Simulation summary

Ga4Sb3Bi (space group Cm), Cm ordering, 46% unlike pairs
functional: PW91
remark: doubtful: it includes the strain energy of another functional's geometry
E_f: -0.09 eV per atom